First-principles data

[PBE] Hf3NbO8 (Amm2, No. 38), uniaxially strained by -3% along [010] (remark: doubtful: the average over energy may be far from the value at the Fermi level itself, and can even change the other way): near-Fermi-level density of states (DOS, window half-width ≈ 0.4 eV) = 0.309 states/eV per atom
[PBEsol] iron germanium sulfide (Fd-3m, No. 227), +1.6% (001) biaxial strain: near-Fermi-level density of states (DOS, window half-width ≈ 0.4 eV) = 0.591 states/eV per atom, strain energy per atom = 3.936 meV per atom, mean in-plane stress σ∥ (positive = tensile) = 2.537 GPa
[PBE] V3Ti3Al2C4 (P3m1, No. 156), shear strain of +2.25% between the [0001] and [1-100] directions: near-Fermi-level density of states (DOS, window half-width ≈ 0.4 eV) = 0.445 states/eV per atom, strain energy per atom = 2.612 meV per atom, shearing stress = 3.139 GPa
[PBE+D3(BJ)] ZrPt3Se8 (C2/m), -1.5% uniaxial strain along [001]: near-Fermi-level density of states (DOS, window half-width ≈ 0.4 eV) = 0.250 states/eV per atom, strain energy per atom = 1.101 meV per atom, uniaxial stress (+ tensile, − compressive) = -1.164 GPa
[LAK] TiNbO4 (I41/a, No. 88): near-Fermi-level density of states (DOS, window half-width ≈ 0.4 eV) = 0.567 states/eV per atom
[revPBE] Ni6GeSi5 (Pmm2, No. 25): near-Fermi-level density of states (DOS, window half-width ≈ 0.4 eV) = 0.282 states/eV per atom
[LDA] In5AlN3Sb3 (Pm, No. 6), constrained to the Ga5AlN3Sb3 lattice: near-Fermi-level density of states (DOS, window half-width ≈ 0.4 eV) = 0.244 states/eV per atom
[rev-vdW-DF2] Ag2Co2AlGaO6 (Pmm2, No. 25), moments aligned ferromagnetically: near-Fermi-level density of states (DOS, window half-width ≈ 0.4 eV) = 0.414 states/eV per atom, DOS spin polarization near EF = -87.53 %, maximum atom-resolved spin moment = 2.523 μ_B
[PBE] TiPt3SSe7 (Pm, No. 6), at p = 1 GPa: near-Fermi-level density of states (DOS, window half-width ≈ 0.4 eV) = 0.235 states/eV per atom
[LDA] ZrPtSi2 (Pmma, No. 51), constrained to the TiPtSi2 lattice: near-Fermi-level density of states (DOS, window half-width ≈ 0.4 eV) = 0.431 states/eV per atom
[r2SCAN] chromium nitride (I4/mmm, No. 139): near-Fermi-level density of states (DOS, window half-width ≈ 0.4 eV) = 0.180 states/eV per atom, maximum atom-resolved spin moment = 2.572 μ_B [measured: CrN (NaCl type): ordered moment 2.4 μB (for Cr, low temperature, neutron diffraction)]
[LDA] HfTi6N7 (I4/mmm, No. 139), +2% (001) biaxial strain: near-Fermi-level density of states (DOS, window half-width ≈ 0.4 eV) = 0.414 states/eV per atom, strain energy per atom = 16.00 meV per atom, mean in-plane stress σ∥ (positive = tensile) = 13.29 GPa